Calculated properties

At the HSE03 level, orthorhombic Hf2Pd2Au (001) (Cmcm) (slab thickness = 9.7 Å) shows a workfunction of 4.18 eV.
According to DFT (PBEsol), monoclinic TaPt3Ni (110) (C2/c) (slab thickness = 8.5 Å) has a workfunction of 4.94 eV.
According to BEEF-vdW, a thin (001)-oriented layer of Ta4NbC5 (about 9 Å thick, with vanadium in place of the outermost tantalum) has a workfunction of 4.30 eV.
According to DFT (PBEsol), rhombohedral Ru4Co (10-11) (R-3m) (slab thickness = 9.1 Å) has a workfunction of 4.59 eV.
According to HSE12s, monoclinic Ag7Cu2 (100) (C2/m) (slab thickness = 17.3 Å) has a workfunction of 4.02 eV.
At the MGGAC level, a thin (0001)-oriented layer of Sc3Zr (about 8 Å thick, with hafnium in place of the outermost scandium) shows a workfunction of 4.48 eV.
At the SOGGA level, monoclinic Y4RhNi (001) (C2/c) (slab thickness = 5.0 Å) shows a workfunction of 2.94 eV.
At the DFT (PBEsol) level, cubic CuSn2 (311) (Fm-3m) (slab thickness = 9.6 Å) shows a workfunction of 4.19 eV.
At the optB88-vdW level, tetragonal TaAl (101) (I4_1/amd) (slab thickness = 10.7 Å) shows a workfunction of 4.40 eV.
At the vdW-DF2 level, the (010) surface of TiCoNi2Al2 (Cmmm) (18.6 Å film) shows a workfunction of 4.66 eV.
According to DFT (PBEsol), monoclinic Y6GeTe3Se2 (010) (C2/m) (slab thickness = 18.6 Å) has a workfunction of 2.90 eV.
At the DFT (PBEsol) level, the (100) surface of Cs2AgCuBr6 (I4/mmm) (14.8 Å film) shows a workfunction of 5.97 eV.
According to DFT (r2SCAN), tetragonal TaV2W3 (110) (P4/mmm) (slab thickness = 8.8 Å) has a workfunction of 4.84 eV.
According to DFT (r2SCAN), cubic ScNi2Sb (110) (Fm-3m) (slab thickness = 4.4 Å) has a workfunction of 3.66 eV.
According to r²SCAN+D3(BJ), monoclinic CaAg2ZnF8 (010) (C2/m) (slab thickness = 10.3 Å) has a workfunction of 7.33 eV.
According to DFT (r2SCAN), tetragonal MgInSnBi (110) (P4mm) (slab thickness = 12.2 Å) (remark: doubtful: the cells may differ in a second way, such as a distortion that only some of them made, so their differences needn't come from the stated change) has a workfunction of 4.02 eV.